N on O's site near the interface of Al2O3 on Al0.25Ga0.75N(0001), 1.0 Å into the amorphous Al2O3 from interface 1, the Ga face, (0001), of Al0.25Ga0.75N against Al2O3, at a site bonded to 2 Al + 1 Ga
functional: DFT-HSE06
remark: one site in one model; the glass itself may hold the carrier; a nearby site is lower; a lower state of another sort isn't counted; includes a wider rearrangement of the stack; not converged with the cell's size; this method missed its lab check; includes rebonding
vertical level above valence band of Al0.25Ga0.75N (charge +3 to +2): 2.63 eV
relaxation energy after the vertical transition (charge +3 to +2): 1.96 eV
mass-weighted displacement ΔQ between the charge states (+3/+2): 7.5 amu^½ Å